When an In atom (bonded to 6 O; 2.92 Å from the defect) at interstitial H (charge +1; as a hydroxyl; nearest metals Ga at 2.3 Å, In at 2.6 Å, In at 2.7 Å, In at 2.9 Å and In at 2.9 Å) in amorphous indium gallium zinc oxide with an atomic ratio of In:Ga:Zn = 2:3:1 is calculated with r2SCAN (remark: not checked against measurements; a learned potential made the glass; without the cell's charged background, about 0.2 eV higher per unit of positive charge; with the core hole its sign may differ), the initial-state In 1s binding-energy shift (relative to its element's mean in the defect-free film) is -0.12 eV and the initial-state In 1s binding-energy shift (relative to the same atom without the defect) is 0.12 eV.
We ran optB88-vdW//rev-vdW-DF2 on the surface reaction Ti(CH3)Cl* → TiCl* + CH3* on C54 TiSi2(131) (Si/Ti termination, a < b < c setting) (remark: this method puts whole depositions too far uphill) and found that its reaction energy (each species adsorbed separately) is 0.84 eV.
When the reaction MoF6* + SiI3* → MoF5* + SiFI3* on the Si-terminated Mo5Si3(110) surface is calculated with RPBE//rev-vdW-DF2 (remark: this method puts whole depositions too far uphill), the reaction energy (each species adsorbed separately) is -0.31 eV.
We ran rev-vdW-DF2//r2SCAN+rVV10 on the reaction O-H* + O-Zr(OH)3* → (O)2Zr(OH)2* + H2O (condensation; following O-H* + ZrCl4 → O-ZrCl3* + HCl and then O-ZrCl3* + H2O → O-ZrCl2(OH)* + HCl and then O-ZrCl2(OH)* + H2O → O-ZrCl(OH)2* + HCl and then O-ZrCl(OH)2* + H2O → O-Zr(OH)3* + HCl; the grafted Zr is bonded to one O and one OH of the surface) on OH-functionalized amorphous SiO2 (4.1 groups/nm²) (1.45 nm² cell) (remark: not checked against measurements; may be largely strain; one patch of a glass that a learned potential made) and found that its activation barrier is 0.42 eV, its reverse barrier (from the adsorbed products) is 0.42 eV and its overall barrier (largest rise from any state to a later one, desorption included) is 0.45 eV.
We ran r2SCAN on the aluminum-hydrogen pair (Al_{Zr}–H_{i}) in HfZrO4 (Pc) (net spin 1 μB at charge -1 and 0 μB at charge -2, in a metastable form at charge -1) (remark: one charge is never the lowest (negative U); the host also self-traps holes; such barriers missed their lab check, and real ones can be far lower) and found that its Marcus capture barrier (hole capture at charge -2) is 0.00 eV.
We ran PBE0-D3(BJ)/SMD//B3LYP-D4 on NH3-assisted hydrolysis of the Si–O bond in the SiO2 cluster model Si(OSiH3)3-OH in aqueous solution (3 further explicit waters, etchant at 1 mol/L, associative path) (remark: this method missed its lab check) and found that its Gibbs energy of the product complex relative to the separated reactants (25 °C) is 6.4 kJ/mol.
We ran ωB97M-V/C-PCM//B3LYP-D4 on Nb–O bond scission in NbO(OH)2-ONbO(OH)2, a molecular model of Nb2O5, via acidic hydrolysis with H3O⁺ in water (3 further explicit waters, etchant at 1 mol/L, hydrolysis) (remark: this method missed its lab check; the change with temperature is unreliable; the metal has fewer neighbors than in many solids, so may react far more easily than its film; the metal may hold too few waters; ωB97M-V's barriers on metals are below measured ones; forms with a further bridge, which can be much lower, were left out) and found that its log10 of the Eyring rate per bond in s⁻¹ (80 °C, 1 mol/L of etchant) is 8.1 and its log10 of the Eyring rate per bond in s⁻¹ (160 °C, 1 mol/L of etchant) is 9.1.
We ran LAK on r2SCAN geometries on an O atom (bonded to 1 In and 2 Ga; 3.28 Å from the defect) at an O vacancy holding two H (charge 0; as two H on metals; the missing O was bonded to 3 Ga; nearest metals Ga at 1.9 Å, Ga at 2.3 Å, Ga at 2.7 Å, Ga at 3.0 Å and Ga at 3.3 Å) in indium gallium oxide (amorphous, 1 In per 2 Ga) (remark: such values missed their lab check; a learned potential made the glass; includes a lasting rearrangement of the glass) and found that its quadrupole coupling C_Q of ¹⁷O is 6.05 MHz.
We ran HSE06 on r2SCAN geometries on In2O3 (Ia-3) with Bi on 6.25% of the In sites (1.9×10²¹ cm⁻³) (periodic array of neutral dopants, site beside 6 O, at the undoped r2SCAN lattice, site symmetry -3, no spin-orbit coupling) (remark: not checked against measurements; another form is close in energy, and other methods may prefer it) and found that its calculated mean energy of the Bi s level in the gap (above the valence band edge) is 1.22 eV, its calculated bottom of the Bi s level in the gap (above the valence band edge) is 1.20 eV, its calculated top of the Bi s level in the gap (above the valence band edge) is 1.29 eV, its filling of the Bi s level in the gap is 100 % and its share on Bi of the Bi s level in the gap is 27 %.
When interstitial silicon beneath the stepped Rh(211) surface (1.4 Si atoms/nm², most stable site 2.15 to 4.3 Å deep) is calculated with BEEF-vdW on rescaled rev-vdW-DF2 geometries (remark: the same calculation in rev-vdW-DF2 missed its lab check on pure metals; metastable, as a structure with a displaced host atom lies over 1 eV lower), the absorption energy (Si taken from solid Si, negative if exothermic) is 1.34 eV and the energy relative to Si on the surface is 3.36 eV.
We ran PBEsol on HSE06 geometries on N on O's site next to Ti on Hf's site in monoclinic HfO2 (P21/c) (charge +2, spin 1/2, on the O site with 3 Hf at a mean 2.08 Å, about C1 symmetry, nucleus: Ti with 6 O at 1.92 to 2.26 Å and 1 N at 2.01 Å, part of the defect, 2.01 Å from the atom with the most spin) and found that its net spin on the atom (in its Voronoi cell) is -0.025 electrons.
When the ligand transfer F* + Htfac → tfac* + HF (tfac = trifluoroacetylacetonate), which hands tfac to a top Li atom (originally bonded to 5 F) on (100)-oriented LiF surface (1.18 nm² cell) is calculated with ωB97M-V//r2SCAN+rVV10 (remark: not checked against measurements), the adsorption energy before reaction (negative if bound) is -0.72 eV and the reaction energy (from the separated reactants to the adsorbed products, before desorption) is 1.15 eV.
We ran r2SCAN+rVV10//rev-vdW-DF2 on O2(ads) → 2 O(ads) on Ir(211) with 9.1 preadsorbed O atoms per nm² (1.09 nm² cell) (remark: the same calculation in rev-vdW-DF2 missed its lab check on clean surfaces' barriers; the layer has a lower arrangement that the search missed; the layer rearranges into a higher form than its reference, and a lower one may exist; the search may have missed a lower arrangement of the layer) and found that its energy of the transition state less that on the clean surface, both relative to the gas is 1.61 eV.
We ran ωB97M-V/C-PCM//B3LYP-D4 on the aqueous cleavage of the Si-O bond of Si(OH)2-O in the ring Si(OH)2O(SiH2O) (a cluster model of strained SiO2) by two HF (3 further explicit waters, etchant at 1 mol/L, its parts already together, associative path) (remark: this method missed its lab check; in ωB97M-V/SMD it lies below a neighboring minimum, so is no barrier from that side) and found that its Gibbs energy of the second transition state relative to the separated reactants (Si-O breaks and 3 H transfers, 25 °C) is -5.9 kJ/mol.
We ran r2SCAN+rVV10 on V_O close to the interface in SiO2/Si(001) model 2 (1.4 Å into the Si from interface 1, total charge 0, reaction: Si-Si + H2S → Si-SH + H-Si) (remark: one path at one site in one model; may include a change elsewhere in the stack; not checked against measurements) and found that its forward barrier is 1.10 eV, its reverse barrier is 1.63 eV and its reaction energy (final less initial state) is -0.53 eV.
When the F-43m InSb host with zinc incorporated at 1.56% of the indium lattice positions (2.3×10²⁰ cm⁻³) (periodic array of neutral dopants, at the undoped r2SCAN+rVV10 lattice, no spin-orbit coupling) is calculated with r2SCAN (remark: not checked against measurements), the Fermi level below the valence band edge (undoped host with as many holes in jellium) is 0.127 eV.
We ran r2SCAN-D4//ωB97X-D3(BJ) on the vapor-phase conversion of IrCl(CO)3 and SiH(CH3)3 into IrH(CO)3 and SiCl(CH3)3 by exchange of ligands (remark: not checked against measurements) and found that its reaction enthalpy at 298 K is -47.4 kJ/mol.
When a Ga atom (bonded to 4 O; 3.77 Å from the defect) at interstitial H (charge -1; as a hydroxyl; nearest metals Zn at 2.4 Å, Ga at 2.4 Å, Ga at 2.4 Å, Ga at 2.5 Å and Ga at 2.7 Å) in amorphous indium gallium zinc oxide with an atomic ratio of In:Ga:Zn = 1:4:1 is calculated with r2SCAN (remark: not checked against measurements; a learned potential made the glass; metals trap two of the electrons, and in HSE06 such forms are almost never as stable as charge +1; includes a lasting rearrangement of the glass; without the cell's charged background, about 0.2 eV higher per unit of positive charge; with the core hole its sign may differ), the initial-state Ga 1s binding-energy shift (relative to its element's mean in the defect-free film) is -0.09 eV and the initial-state Ga 1s binding-energy shift (relative to the same atom without the defect) is -0.17 eV.
When the aqueous cleavage of the Si-N bond of SiCl(OH)2-NHSiH3 (a cluster model of nitride with leftover Cl) by two HF (3 further explicit waters, etchant at 1 mol/L, its parts already together, associative path) is calculated with r2SCAN-D4/SMD//B3LYP-D4 (remark: this method missed its lab check), the Gibbs energy of the product complex relative to the separated reactants (25 °C) is -71.7 kJ/mol.
When a molybdenum substitutional on silicon in 3C-SiC (net spin 1 μB at charge +1 and 2 μB at charge 0) is calculated with HSE06 (remark: from an extrapolated curve; such barriers missed their lab check, and real ones can be far lower), the classical capture barrier from the configuration-coordinate curves (hole capture at charge 0) is 0.68 eV.
We ran r2SCAN on a Zn atom (bonded to 5 O at 1.96 to 2.34 Å) in amorphous Ga-Zn oxide (Ga:Zn = 1:1) (defect-free, quenched sample 4) (remark: such values missed their lab check; a learned potential made the glass) and found that its quadrupole coupling C_Q of ⁶⁷Zn is 14.6 MHz and its field-gradient asymmetry η is 0.63.
We ran PBEsol ΔSCF on r2SCAN geometries on Ga on Al's site next to Hf on Al's site in alpha-Al2O3 (R-3c) (charge -1, atom: Ga with 3 O at 1.93 Å, part of the defect) (remark: such values missed their lab check, which had only other elements) and found that its core-level Ga 2p binding-energy shift (relative to Ga on Al's site at charge 0) is -2.05 eV.
We ran r2SCAN on phosphorus at the coincidence-lattice interface between the (0001) face of Ru and the (001) face of TiN (one solute atom per 1.01 nm², matched at 16:11 surface cells, rotated by 4.3°, TiN strained by 3.1% and -0.2%) (remark: this method missed its lab check; an idealized interface, with no sites tried inside the TiN) and found that its Rice-Wang change in the work of separation per solute atom (negative if embrittling) (solute on the Ru fracture surface) is -0.65 eV and its change in the work of separation per area (solute on the Ru fracture surface) is -0.10 J/m².
We ran HSE06 on S on O's site next to interstitial H in β-Ga2O3 (C2/m) (on the O site with 3 Ga neighbours at a mean 1.91 Å, net spin 0 μB at charge +3 and 1 μB at charge +2) (remark: one charge is never the lowest (negative U); the pair isn't bound at some charges) and found that its mass-weighted displacement ΔQ between the charge states (+3/+2) is 5.91 amu^½ Å and its largest displacement of an atom between the charge states (+3/+2) is 0.85 Å.
We ran RPBE//rev-vdW-DF2 on the reaction SiHCl3* → SiHCl2* + Cl* on Si-terminated tetragonal MoSi2(112) precovered with 6.5 Br per nm² (1.24 nm² cell) (remark: the surface itself rearranges; the layer rearranges into a higher form than its reference, and a lower one may exist; the layer has a lower arrangement that the search missed; the barrier may be too high, as the path starts above the reactants' lowest state; counts from the reactant's rearranged layer; the top may be too high, as its layer is in a higher form than the reactant's) and found that its reverse activation barrier from the separately adsorbed products is 1.90 eV.
We ran rev-vdW-DF2 on Ni4 adsorbed on clean wurtzite ZnO(10-10) (lowest form found, unreacted with the surface) (remark: the same calculation in r2SCAN+rVV10 missed its lab check; the program warned about an electronic state; a cluster changed between flat and heaped in this method; the flat form isn't level) and found that its binding energy per atom against free atoms (positive if bound) is 3.33 eV.
We ran RPBE on rescaled r2SCAN geometries on nitrogen at an interstitial site in Ta2C (P-3m1) (most stable site, N next to 6 Ta and 2 C, N taken from NH3 with release of H2) (remark: not checked against measurements) and found that its solution energy (without zero-point energy) is 0.16 eV and its solution energy (with zero-point energy from r2SCAN) is -0.24 eV.
We ran r2SCAN ΔSCF on r2SCAN+rVV10 geometries on a C atom (bonded to 2 O and C) of intact adsorbed acetic acid on clean In0.5Ga0.5As(110) surface (coverage 0.69 per nm²) (remark: not checked against measurements; the alloy is an ordered stand-in; less sure, as electrons probably drifted into a level that the hole pulls down) and found that its core-level C 1s binding-energy shift (relative to C bonded to 2 O and C in gaseous AcOH) is -1.76 eV and its final-state (screening) part of the C 1s shift (relative to C bonded to 2 O and C in gaseous AcOH) is -3.39 eV.
When a surface N atom (bonded to 3 H and Si; donating an H bond to F, donating an H bond to N; level with the adsorbate-free surface's top heavy atom) beside intact adsorbed WF6 on β-Si3N4 (10-10) with surface densities of 4.5 nm⁻² for NH2 and 4.5 nm⁻² for NH (coverage 0.76 per nm²) is calculated with PBEsol ΔSCF on r2SCAN+rVV10 geometries (remark: its lab check passed, but had no case like this; a bond of the surface opens), the core-level N 1s binding energy (from the vacuum level of the adsorbate-free surface, calibrated to one measured line) is 404.53 eV and the core-level N 1s binding-energy shift (relative to the substrate's own line) is 3.06 eV.
We ran HSE06-D3(BJ)//r2SCAN+rVV10 on the etch reaction CuBr(s) + 2 CO(g) → CuBr(CO)2(g) of CuBr bulk phase (F-43m) (remark: only r2SCAN+rVV10 has a lab check's verdict) and found that its overall reaction energy per atom removed is 0.47 eV.
When one impact of a neutral 5 eV H atom on clean MgO(100) (incident along the normal, on a line that passes 1.09 Å from O at the top and 1.11 Å from Mg at the top, slab at 0 K, depths below the host's highest atom, negative above it) is calculated with r2SCAN molecular dynamics (remark: the total energy wasn't well conserved; one trajectory, not a mean), the gain in potential energy (at 11.9 fs) is 2.78 eV, the gain in potential energy (at 15.4 fs) is 3.25 eV, the gain in potential energy (at 55.2 fs) is 2.76 eV, the gain in potential energy (at 106.2 fs) is 2.60 eV, the gain in potential energy (at 156.6 fs) is 2.74 eV and the gain in potential energy (at 217.4 fs) is 2.29 eV.
When Sn on P's site in InAlP2 (P-4m2) (in the growth that favours it most, with chemical potentials relative to the elements of 0 eV for Sn and -0.76 eV for P) is calculated with r2SCAN with HSE06 band edges (remark: not checked against measurements), the formation energy with Fermi level at valence band top (charge +2) is 1.37 eV, the formation energy with Fermi level at valence band top (charge +1) is 1.42 eV, the formation energy with Fermi level at valence band top (charge 0) is 1.90 eV, the formation energy with Fermi level at valence band top (charge -1) is 2.87 eV and the formation energy with Fermi level in mid gap is 1.74 eV.